{"compound": "LaCo2Ru", "space_group": "R-3m, rhombohedral", "method": "r²SCAN", "C11 [GPa]": 237, "C12 [GPa]": 98.6, "C13 [GPa]": 40.1, "C33 [GPa]": 169, "C44 [GPa]": 16.1, "C14 [GPa]": 9.1}